DFT results

a Cl adatom on Ru(10$\bar{1}$0) was studied in PBEsol, where its shortest distance to an Ru atom at the most stable adsorption site equals 2.36 angstrom, its height above the topmost atom of the clean surface at the most stable adsorption site equals 2.02 angstrom, its Bader charge at the lowest-energy site equals -0.43 e and its unsigned Hirshfeld spin moment of the adatom in its ground-state adsorption site equals 0.00 μB.